First-principles data

With r2SCANh, we obtain for YAu8Sc7S16 in R-3m a static relative permittivity of 11.

With r2SCAN with the coupling to phonons, we obtain for MoNb2Se in P4mm a linear specific heat coefficient γel (r2SCAN, incl. any SOC correction) of 13.53 mJ/(mol K²).

Calculations on Al5Co4Fe4Si3 in P-43m with DFT-r2SCAN yield a shear modulus G of 160 GPa and a modulus of elasticity of 390 GPa.

Calculations on CuLuO2 in Pnma with DFT-r2SCAN yield a volume per atom of 13 Å3/atom.

With Boltzmann equation in r2SCAN, we obtain for CrN2 in P63/mmc a coherence fraction κC/(κP + κC) at room temperature from r2SCAN BTE calculations of 0.05 %, an anisotropy factor κ_lat(max)/κ_lat(min) at room temperature from the BTE with the r2SCAN meta-GGA of 1.23, a smallest principal value of the lattice thermal conductivity tensor at room temperature from the Boltzmann transport equation with r²SCAN of 165.84 W m-1 K-1, a mean ratio of phonon line width to phonon frequency at room temperature (DFT-BTE, r2SCAN) of 0.19 % and an isotropic average of the lattice thermal conductivity at room temperature at the r2SCAN level of 178.6 W m-1 K-1.

Calculations on F5Ge2O in C2 with r2SCAN+rVV10 yield a ΔHf of -2.2 eV per atom.

Calculations on Bi3Ir8S2Sb5Se6 in R3 with Meep, on r2SCAN with the gap of HSE06 (remark: a lower bound) yield a wire-grid polarizer extinction ratio at 365 nm of 67.6 dB.

Calculations on Cs2Ni2O12Se3 in P213 with r2SCAN+U yield a site magnetic moment (max.) of 1.74 μ_B, a magnetization of 0.00 T and an energy gain of the FM state over the most stable alternative spin configuration of -5 meV per magnetic atom.

With the Bethe-Salpeter equation (on r2SCAN's bands), we obtain for orthorhombic perovskite thallium calcium chloride (gap: G0W0) a Bethe-Salpeter binding energy Eb of the first singlet exciton of 0.668 eV, an E(first bright exciton) − E(S1) of 0.000 meV, an energy spacing from the lowest singlet exciton (S1) to the first nondark one of 0.000 meV, a total oscillator strength f_tot of the first bright exciton of 1.79 per nm³, a first bright exciton's oscillator strength in its most strongly absorbed polarisation of 5.4 per nm³ and a ΔEST of 190.5 meV.

With DFT-r2SCAN, we obtain for the BPt2 (10-11) surface in P63/mmc a surface energy σ of 1.3 J m-2.

With r2SCAN+DMFT at 600 K with no U on the anions, paramagnetic, at long wavelengths, we obtain for Cr5O12 in R-3 (double counting: following, bands: r2scan, kelvin: 600, wavelength: 633) a n(ω→0) from DMFT of 2.53.

Calculations on AsGa5KP5Sn in P3m1 with DFT-HSE06 yield a volume per atom of 23 Å3/atom.